First-principles data

Cu3Ti-type Cu3Sn
functional: DFT (LDA)
E_form: 0.0 eV per atom
observed: formation enthalpy = -32.8 kJ/mol (orthorhombic Cu3Ti type)

HfTiGeSi3 (space group C2)
functional: DFT (PBEsol)
E_form: -0.6 eV per atom

NbCoTe2 (space group P21/c)
functional: MACE-MPA-0 (machine-learned potential)
remark: doubtful: it includes the strain energy of another functional's geometry
E_form: -0.4 eV per atom

GeSi2 (space group C2/m)
functional: optB86b-vdW
remark: doubtful: it includes the strain energy of another functional's geometry
E_form: 0.0 eV per atom

GaAlNP (space group R3m)
functional: WC
remark: doubtful: it includes the strain energy of another functional's geometry
E_form: -0.4 eV per atom

Sn4Te3S (space group Pm-3m)
functional: DFT (PBE)
remark: doubtful: it includes the strain energy of another functional's geometry
E_form: -0.3 eV per atom

Pt3SSe5 (space group P31m)
functional: DFT (PBE)
remark: doubtful: it includes the strain energy of another functional's geometry
E_form: -0.4 eV per atom

ordered SnS1.25Te0.75 (space group Pm)
functional: PBE+D3(BJ)
E_form: -0.3 eV per atom